Calculated properties

ZnGeN₂ (C222) by the Wannier-Mott model (on r²SCAN's masses and permittivity) -> a_exc (Wannier-Mott) 22.8 Å, exciton binding energy in the hydrogenic Wannier model 0.056 eV
HgIn2Se4 (I-42m) by the Wannier-Mott model (on r²SCAN's masses and permittivity) -> a_exc (Wannier-Mott) 50.0 Å, exciton binding energy in the hydrogenic Wannier model 0.019 eV
β-Cu2HgI4 (I-42m) by the Wannier-Mott model (on r²SCAN's masses and permittivity) -> a_exc (Wannier-Mott) 21.6 Å, exciton binding energy in the hydrogenic Wannier model 0.051 eV
Ag₂GeS₃ (Cmc2₁) by the Wannier-Mott model (on r²SCAN's masses and permittivity) -> a_exc (Wannier-Mott) 28.1 Å, exciton binding energy in the hydrogenic Wannier model 0.037 eV
MoSeS (P-6m2) by the Wannier-Mott model (on r²SCAN's masses and permittivity) -> a_exc (Wannier-Mott) 12.8 Å, exciton binding energy in the hydrogenic Wannier model 0.049 eV
LiZnAs (lithium zinc arsenide) (Pnma) by the Wannier-Mott model (on r²SCAN's masses and permittivity) -> a_exc (Wannier-Mott) 56.2 Å, exciton binding energy in the hydrogenic Wannier model 0.011 eV
Ba3(BO3)As (P63/mmc) by the Wannier-Mott model (on r²SCAN's masses and permittivity) -> a_exc (Wannier-Mott) 5.5 Å, exciton binding energy in the hydrogenic Wannier model 0.269 eV
W₂Se₃S (P-6m2) by the Wannier-Mott model (on r²SCAN's masses and permittivity) -> a_exc (Wannier-Mott) 18.2 Å, exciton binding energy in the hydrogenic Wannier model 0.036 eV
KLiTe (Pnma) by the Wannier-Mott model (on r²SCAN's masses and permittivity) -> a_exc (Wannier-Mott) 7.8 Å, exciton binding energy in the hydrogenic Wannier model 0.207 eV
Cu₂HgBr₂ (copper mercury bromide) (I4/mmm) by the Wannier-Mott model (on r²SCAN's masses and permittivity) -> a_exc (Wannier-Mott) 12.2 Å, exciton binding energy in the hydrogenic Wannier model 0.113 eV
Cu₂ZnGa₂Te₅ (copper zinc gallium telluride) (C2) by the Wannier-Mott model (on r²SCAN's masses and permittivity) -> a_exc (Wannier-Mott) 101.4 Å, exciton binding energy in the hydrogenic Wannier model 0.006 eV
AcInN2 (P63/mmc) by the Wannier-Mott model (on r²SCAN's masses and permittivity) -> a_exc (Wannier-Mott) 50.5 Å, exciton binding energy in the hydrogenic Wannier model 0.015 eV
molybdenite (MoS₂) (P6₃/mmc) by the Wannier-Mott model (on r²SCAN's masses and permittivity) -> a_exc (Wannier-Mott) 12.9 Å, exciton binding energy in the hydrogenic Wannier model 0.052 eV
Zn2SeIBr (C222) by the Wannier-Mott model (on r²SCAN's masses and permittivity) -> a_exc (Wannier-Mott) 14.6 Å, exciton binding energy in the hydrogenic Wannier model 0.108 eV